DFT results

| crystal | space group | system | functional | remark | result |
|---|---|---|---|---|---|
| Ni7Ge | Fm-3m | +3.6% biaxial strain in the (001) plane | hybrid DFT (HSE06) | doubtful | elastic strain energy 3.963 meV per atom; average of the two in-plane principal stresses (tension taken as positive) 3.076 GPa |
| PtKO6I | P312 | +0.75% biaxial strain parallel to (11-20) | SCAN+rVV10 | - | elastic strain energy 0.180 meV per atom; average of the two in-plane principal stresses (tension taken as positive) 0.750 GPa |
| 1T-PdTe2 | - | -2% [11-20] uniaxial strain | SevenNet-l3i5 (machine-learned potential) | - | elastic strain energy 1.326 meV per atom; longitudinal stress in uniaxial tension (+) or compression (−) -0.821 GPa |
| Ti3La4O12 | R-3 | +1.5% biaxial strain parallel to (0001) | DFT (PBEsol) | - | elastic strain energy 5.678 meV per atom; average of the two in-plane principal stresses (tension taken as positive) 4.963 GPa |
| ordered Si0.5Ge0.5 | Pmma | +4.5% biaxial strain parallel to (010) | GFN1-xTB (tight binding) | - | elastic strain energy 39.00 meV per atom; average of the two in-plane principal stresses (tension taken as positive) 5.527 GPa |
| Al5As2P3 | R3m | +0.75% biaxial strain in the (0001) plane | PET-MAD-S 1.6+D3(BJ) (machine-learned potential) | - | elastic strain energy 1.283 meV per atom; average of the two in-plane principal stresses (tension taken as positive) 1.277 GPa |
| ordered AlAs0.5Sb0.5 | P-4m2 | -1.5% [110] uniaxial strain | MS2 | - | elastic strain energy 1.252 meV per atom; longitudinal stress in uniaxial tension (+) or compression (−) -1.006 GPa |
| Ba3PtO4 | I4/mmm | +1% biaxial strain in the (001) plane, other dimensions held | DFT (r2SCAN) | - | elastic strain energy 3.577 meV per atom; average of the two in-plane principal stresses (tension taken as positive) 3.085 GPa |
| GaIn4PAs4 | Imm2 | -2.4% [010] uniaxial strain | DFT (r2SCAN) | - | elastic strain energy 4.377 meV per atom; longitudinal stress in uniaxial tension (+) or compression (−) -2.209 GPa |
| Cd2Cs2SSe2 | C2/m | +2% biaxial strain parallel to (100) | DFT-LDA | - | elastic strain energy 3.308 meV per atom; average of the two in-plane principal stresses (tension taken as positive) 0.816 GPa |
| Sn2ZrS3Se3 | P3m1 | (0001) in-plane biaxial strain of +1%, no out-of-plane cell relaxation | r²SCAN+D3(BJ) | - | elastic strain energy 2.345 meV per atom; average of the two in-plane principal stresses (tension taken as positive) 1.497 GPa |
| Cu2GeSSe2 | Cmc2_1 | +1.2% biaxial strain parallel to (010) | DFT (r2SCAN) | - | elastic strain energy 2.380 meV per atom; average of the two in-plane principal stresses (tension taken as positive) 1.541 GPa |
| SnZnP2 | P-4m2 | -0.8% biaxial strain parallel to (001) | SCAN | - | elastic strain energy 1.036 meV per atom; average of the two in-plane principal stresses (tension taken as positive) -0.873 GPa |
| ordered ZnS0.5Se0.5 | P3m1 | +1.5% [0001] uniaxial strain | DFT (PBEsol) | - | elastic strain energy 1.375 meV per atom; longitudinal stress in uniaxial tension (+) or compression (−) 1.735 GPa |
| ordered CdS0.25Se0.75 | R3m | +1% biaxial strain parallel to (0001) | DFT (PBEsol) | - | elastic strain energy 1.494 meV per atom; average of the two in-plane principal stresses (tension taken as positive) 0.875 GPa |
| ordered PbSe0.8Te0.2 | R-3m | -1% biaxial strain parallel to (0001) | HISS+SOC | - | elastic strain energy 1.556 meV per atom; average of the two in-plane principal stresses (tension taken as positive) -0.792 GPa |
| La2O2Te | I4/mmm | +2.25% [110] uniaxial strain | DFT (r2SCAN) | - | elastic strain energy 4.266 meV per atom; longitudinal stress in uniaxial tension (+) or compression (−) 2.789 GPa |
| BaCu2Al | R-3m | +0.75% uniaxial strain along [0001] | PET-MAD-S 1.6 (machine-learned potential) | - | elastic strain energy 0.217 meV per atom; longitudinal stress in uniaxial tension (+) or compression (−) 0.477 GPa |
| Hg5CdS4Te2 | P3m1 | +3% strain along [11-20], no Poisson relaxation | HISS | - | elastic strain energy 5.846 meV per atom; longitudinal stress in uniaxial tension (+) or compression (−) 2.255 GPa |
| zinc-blende BP | - | +2% strain along [110], no Poisson relaxation | BLYP | - | elastic strain energy 5.357 meV per atom; longitudinal stress in uniaxial tension (+) or compression (−) 6.933 GPa |
| InBiO4 | P2/c | +3% biaxial strain in the (001) plane, other dimensions held | hybrid DFT (HSE06) | - | elastic strain energy 22.93 meV per atom; average of the two in-plane principal stresses (tension taken as positive) 8.811 GPa |
| Ge4SnSSe4 | R3m | +2.25% uniaxial strain along [1-100], other dimensions held | DFT (PBEsol) | - | elastic strain energy 3.713 meV per atom; longitudinal stress in uniaxial tension (+) or compression (−) 2.322 GPa |
| BaSbO3 | R-3 | -1.5% biaxial strain parallel to (11-20) | DFT (PBEsol) | - | elastic strain energy 4.008 meV per atom; average of the two in-plane principal stresses (tension taken as positive) -3.122 GPa |
| orthorhombic GeS | - | +0.8% [001] uniaxial strain | rVV10 | - | elastic strain energy 0.095 meV per atom; longitudinal stress in uniaxial tension (+) or compression (−) 0.170 GPa |